DFT results

DFT (PBEsol) run on W_4 on θ-TaN(0001) terminated by 1 ML NH at the next N sites (remark: an idealized termination; the same calculation in r2SCAN+rVV10 missed its lab check; reactions weren't searched for, so a lower one may exist) finished: energy of a form that breaks surface bonds, relative to the lowest intact form = -6.56 eV